Calculated properties

Task: estimate the GGA-PBEsol result for GaMgAs (C2) (remark: without LO-TO splitting).
Answer: ω_max(Γ) 294 1/cm

Q: What does SevenNet-l3i5 (machine-learned potential) give for Rh4Mo (I4/m)?
A: The Voigt–Reuss–Hill shear modulus is 82.38 GPa, the Young's modulus (Voigt–Reuss–Hill average) is 223.1 GPa, the elastic stiffness coefficient c11 is 348.9 GPa, the elastic stiffness coefficient c12 is 189.5 GPa, the elastic stiffness coefficient c13 is 226.9 GPa and the elastic stiffness coefficient c33 is 310.6 GPa.

Q: What does revTPSS give for HfCs2Cl4Br2 (C2/m)?
A: The calculated smallest direct gap is 3.928 eV.

Task: estimate the HSE result for a (100)-oriented IrLaSbO surface (P4/nmm) (thickness t = 12.6 Å).
Answer: calculated band gap 0.00 eV

Task: estimate the r²SCAN-L result for Ir2InYO7 (Imma).
Answer: electronic density of states near the Fermi level (within about 0.4 eV) 0.508 states/eV per atom and energy relative to the composition-weighted average of Y2Ir2O7 and In2Ir2O7 in their Fd-3m forms -4.167 meV per atom

Q: What does MACE-MPA-0 (machine-learned potential) give for PdNiIn2Bi (P3m1)?
A: The elastic stiffness coefficient c44 is 27.24 GPa, the Poisson's ratio ν_H in the Hill approximation is 0.353, the v_L (polycrystal) is 3.356 km s⁻¹, the speed of sound (shear waves, polycrystal) is 1.600 km s⁻¹ and the θ_D from elastic constants is 194.2 K.

Q: What does GGA-PBEsol give for In substituting for Ga in La5Ru3Ga2 (I213) (1 in 8)?
A: The substitutional energy is 0.38 eV.

Task: estimate the r²SCAN result for the (10-10) surface of Ag3CuIn3 (P63/mmc) (14.4 Å film).
Answer: WF 4.11 eV

Task: estimate the r²SCAN+D3(BJ) result for a neutral S vacancy (site 6 of 8) in TaNb2WS8 (R3m) (36-atom cell).
Answer: electronic density of states near the Fermi level (within about 0.4 eV) 0.471 states/eV per atom

Q: What does HSE give for the neutral chromium vacancy in RuCrTa2 (Fm-3m) (relative to the pure elements, supercell of 32 atoms) (remark: doubtful: it includes the strain energy of another functional's geometry)?
A: The E_f is 1.36 eV.

Q: What does r²SCAN give for a (001)-oriented GaPtBa surface (P213) (thickness t = 13.6 Å)?
A: The WF is 2.87 eV.

Q: What does GGA-PBEsol give for Sn2Sr3BaTe6 (P1) (remark: doubtful)?
A: The m_e* is 0.22 m_0.